Calculated properties

1. Ni$_2$Zn$_2$Al in Imma, no. 74: r²SCAN ρλ figure of merit along the worst transport axis 20.5 ×10⁻¹⁶ Ω m²
2. ordered Hf$_{0.75}$Zr$_{0.25}$Pt$_3$ in P4/mmm, no. 123: r²SCAN ρλ figure of merit along the worst transport axis 107 ×10⁻¹⁶ Ω m²